Computed values

r2SCAN on r2SCAN+rVV10 geometries predicts that a C atom (in C5HF6O2, which has no bond to the surface; bonded to H and 2 C) of reacted hexafluoroacetylacetone (enol) (split into C5HF6O2 (with no bond to the surface) and H (on O)) on OH-terminated GaN(0001) with H₂O replacing OH on one in four of the top Ga atoms (coverage 0.95 per nm²) (remark: the slab has an unscreened polarization field; the surface is metastable, as it has a lower form; other products may be lower) has a Bader atomic charge q(C) in the electronic ground state of 0.04 e, a Bader atomic charge q(C) in the core-hole final state, hole charge counted of -1.23 e and a gain in QTAIM electron population of the adsorbate due to the core hole (exaggerates the charge transfer) of 0.10.